Formula, Symmetry, System, expt., Functional, Remark, Workfunction [eV]
TaRh, -, "(001) film, film thickness ca. 11 Å, {0001} surface in the underlying hexagonal setting, Cu substitution at the outermost Rh positions", -, DFT-LDA, -, 4.8
Hf2Zn (100), I4/mmm, film 9.6 angstroms in thickness, -, r2SCAN meta-GGA, -, 3.6
Rb2AgNiF6, Fm-3m, "(110) surface, 11.9 Å film", -, r2SCAN+rVV10, -, 6.0
CoPd5, Cmmm, "(100) surface, 3.8 Å film", -, HSE06 hybrid DFT, -, 4.8
Ba4TeI4 (010), C2/m, film 4.9 angstroms in thickness, -, BEEF-vdW, -, 2.6
Ca2O2Cl3, C2/m, "(010) surface, 6.0 Å film", -, r2SCAN meta-GGA, -, 6.0
BaSrPdAl, R3m, "(11-20) surface, 4.4 Å film", -, HSE03, -, 2.5
RhNi3Al4 (110), P4/mmm, film 10.2 angstroms in thickness, -, r2SCAN meta-GGA, -, 4.9
BaAs3, P21/c, "(010) surface, 11.7 Å film", -, HSE06 hybrid DFT, -, 4.0
Rh (0001), R-3m, film 19.6 angstroms in thickness, Rh (Fm-3m): work function 4.98 eV (thermionic), r2SCAN+SOC, -, 5.1
HfPdGa2 (100), Pnma, film 9.8 angstroms in thickness, -, HSE06 hybrid DFT, -, 4.2
In2Sn7 (10-10), P-31m, film 9.8 angstroms in thickness, -, vdW-DF-cx, -, 3.8
BaCu2Al, -, "(11-20) film, about 13 Å thick (on the ordered crystal's own axes), with La for the outermost Ba", -, r2SCAN meta-GGA, -, 3.9
CuAuSn (110), F-43m, film 10.7 angstroms in thickness, -, TM, -, 4.6
SrPd2Sb (100), Pnma, film 3.9 angstroms in thickness, -, DFT (PBEsol), -, 3.5
In5Al (100), Cmmm, film 10.1 angstroms in thickness, -, HSE06 hybrid DFT, doubtful, 3.8